Bi5 Sb1 Te9, two-dimensional crystal, in-plane strain: -0.5%, biaxial / PBEsol / ionization energy: 5.23 eV
S1 Se1 W1, two-dimensional crystal, in-plane strain: -2%, biaxial / PBE (remark: doubtful) / ionization energy: 4.97 eV